Computed values

Calculations on gaseous Mo(CO)4(SMe2)⁺ (doublet, cation of: tetracarbonyl(dimethyl sulfide)molybdenum) with ωB97X-D3(BJ) yield a shortest Mo–C bond length (central atom to ligand) of 2.000 Å, a maximum centre-to-ligand Mo–C distance of 2.103 Å, an interatomic distance d(Mo-S) of 2.418 Å, a minimum bond angle θ(C–Mo–C) of 90 degrees, a maximum C-Mo-C angle of 180 degrees and a narrowest C–Mo–S angle of 90 degrees.

Calculations on gaseous IrClBr2 (name: dibromochloroiridium) with ωB97M-V//ωB97X-D3(BJ) (remark: a ground state's spin is unsure) yield a change in cation energy upon geometry optimization from the neutral structure of -0.10 eV and an anion energy change on optimisation from the neutral molecule's geometry of -0.29 eV.

Calculations on vanadium in an interstitial position in zinc blende Si0.5Ge0.5 (ordered-alloy cell, spin magnetization 4 μB with defect charge +1 and 3 μB with defect charge 0, defect charge 0 taken in a metastable atomic arrangement) with DD-r2SCAN (remark: a lower electronic state was found; such values missed their lab check) yield a vertical absorption energy for exciting an electron from the defect at charge 0 to the conduction band of 0.10 eV and a classical (Franck-Condon) emission energy for radiative hole capture at charge 0 of 1.00 eV.

With HSE06 on r2SCAN geometries, we obtain for an O atom (bonded to 1 In and 2 Ga at 1.82 to 2.25 Å) in In-Ga-Zn oxide (amorphous, 2:3:1 metal atomic ratio) (defect-free, melt-quenched sample 2) (remark: such values missed their lab check; a learned potential made the glass) a ¹⁷O QCC (C_Q) of 6.50 MHz.

Calculations on the reaction TaCl5 → TaCl4* + Cl* at a full inhibitor layer of (dimethylamino)trimethylsilane (bound by SiMe3(NMe2) → SiC5H14N* + ½ H2; 2.0 per nm²) on Mo(110) (clean surface) (cell footprint 1.54 nm²) with rev-vdW-DF2//r2SCAN+rVV10 (remark: not checked against measurements; the inhibitors move aside, over an unknown barrier; the top may be a constrained point on the way into the layer) yield an energy of the transition state with respect to the separated reactants of -0.48 eV.

Calculations on Cu in an interstitial position (Cu_i) in alpha-quartz SiO2 (M_tot = 1 μ_B at q = 0, M_tot = 0 μ_B at q = -1, metastable state at q = 0) with DFT-HSE06 (remark: one charge is never the lowest (negative U); such values missed their lab check) yield a luminescence band width at 0 K for capture of an electron by the defect with charge 0 of 0.57 eV and a free-to-bound emission linewidth at 0 K (hole capture in charge state -1) of 0.55 eV.

With r2SCAN + T-matrix and Boltzmann transport, we obtain for As substituting for Ga (As_Ga) in ZnInGaO4 (space group R3m, No. 160) (ordered model, q = +2, n_def = 1×10²⁰ cm⁻³, T = 300 K, BTE-RTA without phonon-carrier scattering) (remark: this method missed its lab check on dopants that give free carriers; the defect's scattering is probably a little low; the real, disordered material conducts heat much less well) a phonon frequency f_50 at 50% of the accumulated κph of 1.6 THz and a mean free path below which phonons carry 50% of the heat of 220 nm.

With PBEsol at r2SCAN's lattice, we obtain for the Ba–N complex (Ba_Hf–N_O) in monoclinic HfO2 (space group P21/c, No. 14) (charge +3, at a 3-fold site of O, C1 symmetry, local vibrational mode: the 2nd highest of 2, mainly a stretch of O-N) (remark: its lab check passed, but had no case like this) a vibrational frequency in the harmonic approximation of 1160 cm^-1.